Calculated properties

## B4 MgS, neutral missing Mg atom
r²SCAN results
change in net magnetic moment per vacancy: 2 μ_B

## Rb2CoTe3O12 (P-1, #2), neutral missing O atom
r²SCAN+U results
change in net magnetic moment per vacancy: 2 μ_B

## NiTeO3 (P6322, #182), neutral missing O atom
r²SCAN+U results
change in net magnetic moment per vacancy: 0.00 μ_B

## PtTa2O7 (C2/c, #15), neutral missing O atom
r²SCAN results
change in net magnetic moment per vacancy: 0.00 μ_B

## Hf8Ti25Si15 (I422, #97), neutral missing Ti atom
r²SCAN results
change in net magnetic moment per vacancy: 0.00 μ_B

## MgB16N16 (R3m, #160), neutral missing N atom
r²SCAN results
change in net magnetic moment per vacancy: 1 μ_B

## AgCu2VTe4 (P-42m, #111), neutral missing Cu atom
r²SCAN results
change in net magnetic moment per vacancy: 0.00 μ_B

## W2NiRu (I4/mmm, #139), neutral missing Ni atom
r²SCAN results
change in net magnetic moment per vacancy: 0.00 μ_B

## Ca7LaW7SbO32 (P-4, #81), neutral missing O atom
r²SCAN results
change in net magnetic moment per vacancy: 0.00 μ_B

## chalcopyrite AgAlTe2, neutral missing Al atom
r²SCAN+rVV10 results
change in net magnetic moment per vacancy: 1.77 μ_B

## MgZn7O8 (Cm, #8), neutral missing Zn atom
r²SCAN results
change in net magnetic moment per vacancy: 1.98 μ_B

## alpha-LiAlO2, neutral missing O atom
HSE results
change in net magnetic moment per vacancy: 0.00 μ_B

## AlBO3 (C2/c, #15), neutral missing Al atom
r²SCAN results
change in net magnetic moment per vacancy: 2.76 μ_B

## Cs2TeO4 (Pnma, #62), neutral missing O atom
r²SCAN+rVV10 results
change in net magnetic moment per vacancy: 0.00 μ_B

## KZnH3 (C2/c, #15), neutral missing Zn atom
r²SCAN results
change in net magnetic moment per vacancy: 0.00 μ_B

## Mn3Nb8O16 (Pmna, #53), neutral missing O atom
r²SCAN results
change in net magnetic moment per vacancy: -0.20 μ_B

## half-Heusler ZrNiSn (F-43m), neutral Ni vacancy
r²SCAN results
change in net magnetic moment per vacancy: 0.00 μ_B

## Zr15WO9N16 (P1, #1), neutral missing N atom
r²SCAN results
change in net magnetic moment per vacancy: 1 μ_B

## Ca6Sb2Te3 (C2/m), neutral Te vacancy
r²SCAN+rVV10 results
change in net magnetic moment per vacancy: 0.00 μ_B

## CsAsS (R-3), neutral As vacancy
r²SCAN+rVV10 results
change in net magnetic moment per vacancy: 1 μ_B

## Ac2Si2S7 (P21/c, #14), neutral missing Si atom
r²SCAN results
change in net magnetic moment per vacancy: 0.00 μ_B

## Ir2TeS3 (Pnma, #62), neutral missing Te atom
r²SCAN+rVV10 results
change in net magnetic moment per vacancy: 0.00 μ_B

## YSc2O4 (Pnma, #62), neutral missing O atom
r²SCAN results
change in net magnetic moment per vacancy: 0.01 μ_B

## BaCaTe2 (R-3m, #166), neutral missing Te atom
r²SCAN+rVV10 results
change in net magnetic moment per vacancy: 1.02 μ_B